Calculated properties

Al3P2As (P3m1) by PET-OMAD-S (machine-learned potential) => formation energy -0.5 eV per atom